Simulation summary

## SnHfLi₄Na₄O₈ in P-1, triclinic
AM05 results
calculated band-gap energy: 2.71 eV

## Cu2CdSiS4 in Pmn21, Sb substituting for Cd, 1 in 4
SevenNet-0+D3(BJ) (machine-learned potential) results
remark: doubtful
substitution energy E_sub: 1.43 eV

## SnKH in P-1, triclinic, As-for-Sn substitution, substituted fraction x = 1/12
r²SCAN results
lattice parameter along the a axis: 4.676 Å
b-axis lattice constant: 5.362 Å
c lattice constant: 7.086 Å
mean dopant–nearest-neighbour distance: 1.534 Å
relative variation of the volume per atom: -0.649 %

## V₃B₄ in Immm, orthorhombic
PBEsol results
calculated band-gap energy: 0.00 eV

## MnLiTl₂H₆ in P-3m1, trigonal
PBEsol results
V/N: 11.7 Å3/atom

## 4H hexagonal metallic silver, Sb substitutional (site 1 of 2), substituted fraction x = 1/36
mBEEF results
remark: doubtful: it includes the strain energy of another functional's geometry
substitution energy E_sub: -0.20 eV

## Mg₃Ca in P6₃/mmc, hexagonal
HISS results
calculated band-gap energy: 0.00 eV

## KHSe₃ (001) in P-1, triclinic, 6.3 Å thick
PET-OMat-S (machine-learned potential) results
surface energy γ: 0.11 J m-2

## Mo₃Ta₃S₅NSe₆, two-dimensional crystal, pair in the middle configuration
r²SCAN+SOC results
remark: doubtful: the cells may differ in a second way, such as a distortion that only some of them made, so their differences needn't come from the stated change
electronic density of states near the Fermi level (within about 0.4 eV): 0.409 states/eV per atom

## Mg8Ga2SnPb in I4/mmm
r²SCAN+D3(BJ) results
calculated band-gap energy: 0.00 eV

## Li₂RbSbBr₆ in R-3, rhombohedral
PBEsol results
V/N: 33.4 Å3/atom

## Sc4PdNi2Ag in R-3m, neutral Sc-on-Pd antisite, 32-atom cell
PBEsol results
electronic density of states near the Fermi level (within about 0.4 eV): 0.853 states/eV per atom

## ReBaF₆ in R-3m, rhombohedral
HSE06 results
largest atomic spin magnetic moment: 1.798 μ_B

## Ga₂Ni₃Sc (10-10) in P6₃/mmc, hexagonal, 7.0 Å thick
r²SCAN results
electronic density of states near the Fermi level (within about 0.2 eV): 0.766 states/eV per atom

## Al₂In₅NP₆ in Cm, monoclinic
LDA results
remark: doubtful: it includes the strain energy of another functional's geometry
ΔEf: -0.29 eV per atom

## NbScSi in P4/nmm, tetragonal
HSE06 results
remark: doubtful: it includes the strain energy of another functional's geometry
ΔEf: -0.74 eV per atom

## SnNi₄U in F-43m, cubic, Pb-for-Sn substitution, substituted fraction x = 1/4
PBEsol results
lattice parameter along the a axis: 6.962 Å
average distance from the dopant site to its 16 nearest neighbors: 2.939 Å
relative variation of the volume per atom: 0.712 %

## YSc3Cu4 in P4/mmm, Hf substituting for Sc (site 1 of 3), 1 in 12
LDA results
electronic density of states near the Fermi level (within about 0.4 eV): 0.876 states/eV per atom

## InCu₂Mg, film with its surfaces parallel to the (110) planes, about 11 Å thick, with zinc in place of the outermost copper
PBEsol results
remark: doubtful
electronic density of states near the Fermi level (within about 0.2 eV): 0.315 states/eV per atom

## Sn₄CdCu₃La₂ in P-4m2, tetragonal
PBEsol results
optical reflectance for 589 nm light: 57.62 %
index of refraction at 589 nm: 3.204
k at 589 nm: 3.545
index of refraction at 193 nm: 0.984
k at 193 nm: 2.318

## Ir₂TbGe₂ in P4/nmm, tetragonal
r²SCAN results
magnetization M: 1.22 Bohr magnetons per atom

## ZnSc₂La in P4/mmm, tetragonal
HSE06 results
electronic density of states near the Fermi level (within about 0.4 eV): 0.862 states/eV per atom

## stetindite (cerium(IV) orthosilicate), (100) slab, 10.5 Å thick
HSE06 results
E_vac − E_VBM: 8.12 eV

## VZr₃HfN₅ in I4mm, tetragonal
HSE12s results
remark: not the ground state
calculated band-gap energy: 0.00 eV